Calculated properties

Formula & Symmetry & Functional & Bulk modulus [GPa] \\
\hline
stannite copper magnesium tin sulfide & - & r2SCAN meta-GGA & 71 \\
orthorhombic MgNaCl₃ & Pnma, #62 & r2SCAN meta-GGA & 36 \\
orthorhombic InSeO₃Br & Pnma, #62 & r2SCAN meta-GGA & 38 \\
monoclinic Ni₄LiO₅ & C2/m, #12 & r2SCAN+U & 182 \\
orthorhombic Al₆Ni₅O₁₄ & Cmmm, #65 & r2SCAN meta-GGA & 208 \\
monoclinic Mo₅Ge₂As₂ & C2/m, #12 & DFT (PBEsol) & 163 \\
orthorhombic Be₆Ru₂La & Cmmm, #65 & DFT (PBEsol) & 121 \\
Zr4BN3 & Pm-3m & r2SCAN meta-GGA & 234 \\
tetragonal Gd₂Ba₆Te₃O₁₈ & I4/mmm, #139 & r2SCAN meta-GGA & 109 \\
tetragonal GaGe₂Si₄As & I4̄, #82 & r2SCAN meta-GGA & 80 \\
MgMnAl2O6 & R3 & r2SCAN+U & 225 \\
trigonal InZn₂AsSe₂ & P3m1, #156 & r2SCAN+rVV10 & 63 \\